With ωB97M-V without VV10//ωB97X-D3(BJ), we obtain for gaseous AlMe2(iPr) (name: isopropyldimethylaluminium) (remark: not checked against measurements) an average static electronic dipole polarizability of 13.5 Å^3.

With ωB97M-V without VV10//ωB97X-D3(BJ), we obtain for gaseous AlH(OEt) (name: ethoxohydridoaluminium) (remark: not checked against measurements) an average static electronic dipole polarizability of 10.3 Å^3.

Calculations on gaseous SiMeCl3 (name: trichloro(methyl)silane) with ωB97M-V without VV10//ωB97X-D3(BJ) (remark: not checked against measurements) yield an average static electronic dipole polarizability of 11.5 Å^3.

Calculations on gaseous Sb(SH)3 (name: tris(sulfanyl)antimony) with ωB97M-V without VV10//ωB97X-D3(BJ) (remark: not checked against measurements) yield an average static electronic dipole polarizability of 16.4 Å^3.

With ωB97M-V without VV10//ωB97X-D3(BJ), we obtain for gaseous TaF5(OMe2) (name: (dimethyl ether)pentafluorotantalum) (remark: not checked against measurements) an average static electronic dipole polarizability of 10.6 Å^3.

With ωB97M-V without VV10//ωB97X-D3(BJ), we obtain for gaseous FeF(CO)3 (name: tricarbonylfluoroiron) (remark: not checked against measurements; a ground state's spin is unsure) an average static electronic dipole polarizability of 11.7 Å^3.

With ωB97M-V without VV10//ωB97X-D3(BJ), we obtain for gaseous BEtCl2 (name: dichloro(ethyl)borane) (remark: not checked against measurements) an average static electronic dipole polarizability of 9.95 Å^3.

With ωB97M-V without VV10//ωB97X-D3(BJ), we obtain for gaseous NiI (name: nickel monoiodide) (remark: not checked against measurements) an average static electronic dipole polarizability of 9.59 Å^3.

Calculations on gaseous Rh(O2CH) (name: (formato)rhodium) with ωB97M-V without VV10//ωB97X-D3(BJ) (remark: not checked against measurements) yield an average static electronic dipole polarizability of 6.70 Å^3.

Calculations on gaseous BH(NMe2)2 (name: bis(dimethylamino)borane) with ωB97M-V without VV10//ωB97X-D3(BJ) (remark: not checked against measurements) yield an average static electronic dipole polarizability of 12.9 Å^3.

With ωB97M-V without VV10//ωB97X-D3(BJ), we obtain for gaseous BCpCl2 (name: dichloro(cyclopentadienyl)borane) (remark: not checked against measurements) an average static electronic dipole polarizability of 14.4 Å^3.

With ωB97M-V without VV10//ωB97X-D3(BJ), we obtain for gaseous CF2Br (name: bromodifluoromethyl radical) (remark: not checked against measurements) an average static electronic dipole polarizability of 5.67 Å^3.

With ωB97M-V without VV10//ωB97X-D3(BJ), we obtain for gaseous SeHEt (name: ethylhydridoselenium) (remark: not checked against measurements) an average static electronic dipole polarizability of 8.38 Å^3.

With ωB97M-V without VV10//ωB97X-D3(BJ), we obtain for gaseous SeOBr (name: bromooxoselenium) (remark: not checked against measurements) an average static electronic dipole polarizability of 8.14 Å^3.

Calculations on gaseous SiH(OMe) (name: hydrido(methoxo)silicon) with ωB97M-V without VV10//ωB97X-D3(BJ) (remark: not checked against measurements) yield an average static electronic dipole polarizability of 7.43 Å^3.

Calculations on gaseous GaMe(vinyl) (name: methyl(vinyl)gallium) with ωB97M-V without VV10//ωB97X-D3(BJ) (remark: not checked against measurements) yield an average static electronic dipole polarizability of 11.4 Å^3.